triclinic (AsH$_3$)(H$_2$S)$_3$(As$_4$S$_4$)$_4$ (space group P1); r2SCAN+rVV10; magnetization M: 0.0 μ_B/atom
orthorhombic Ac$_3$MgIr (space group Pnma); r2SCAN+rVV10; magnetization M: 0.0 μ_B/atom
Cd(OH)F (space group P-3m1); HSE06+D3; magnetization M: 0.0 μ_B/atom
tetragonal YNi$_6$Si$_6$ (space group P-4b2); r2SCAN; magnetization M: 0.0 μ_B/atom
cubic Cs$_6$WO$_4$TeF$_2$ (space group F-43m); r2SCAN+rVV10; magnetization M: 0.0 μ_B/atom
Mg16HfSi7O32 (space group P-43m); r2SCAN0; magnetization M: 0.0 μ_B/atom
cubic Cu$_6$CdAl$_8$ThO$_{24}$ (space group Pm-3); r2SCAN; magnetization M: 0.0 μ_B/atom
W4IrC3 (space group P-6m2); r2SCAN; magnetization M: 0.0 μ_B/atom
Pb15PdZr4Ti12O48 (space group Cm); r2SCANh; magnetization M: 0.0 μ_B/atom
orthorhombic YWN$_3$ (space group Pnma); r2SCAN; magnetization M: 0.0 μ_B/atom
monoclinic Cd$_{23}$PtSe$_{24}$ (space group C2/m); HSE06; magnetization M: 0.0 μ_B/atom
tetragonal manganese diantimonide (MnSb$_2$) (space group I4/mcm); r2SCAN; magnetization M: 0.0 μ_B/atom